Computed values

AlCu2Y (space group Fm-3m)
functional: DFT-PBEsol
elastic stiffness constant C44: 25.83 GPa
Voigt-Reuss-Hill Poisson ratio ν_VRH: 0.368
longitudinal sound velocity v_l (polycrystalline): 4.785 km s⁻¹
shear sound speed (polycrystalline): 2.185 km s⁻¹
Debye temperature derived from elastic moduli: 289.6 K

N2Zn3 (space group P63/mmc)
functional: DFT-PBEsol
cell volume per atom: 11.6 Å³/atom